optB88-vdW//rev-vdW-DF2 run on CH(ads) → C(ads) + H(ads) on Mo(321) (remark: not checked against measurements) finished: energy of reaction with all species adsorbed separately = -0.19 eV
rev-vdW-DF2 run on decomposition of adsorbed BHN(C(CH3)(NCH3))(CH3) to adsorbed BN(C(CH3)(NCH3))(CH3) and adsorbed H over Ru(0001) (remark: not checked against measurements) finished: energy of reaction with all species adsorbed separately = -0.01 eV
ωB97M-V//r2SCAN+rVV10 run on amorphous SiO2 with 4.1 OH per nm², reaction O-H* + Hf(NMe2)4 → O-Hf(NMe2)3* + HNMe2 (Hf(NMe2)4 = tetrakis(dimethylamido)hafnium) at a full inhibitor layer of butanoic acid (bound by nPrCOOH + OH* → C4H7O2* + H2O; 3.4 per nm²), 1.45 nm² cell (remark: not checked against measurements; one patch of a glass that a learned potential made; the slab has a lower form) finished: adsorbed-product state energy with respect to the isolated reactants = -1.11 eV, ΔE_rxn (separated reactants → separated products) = -0.84 eV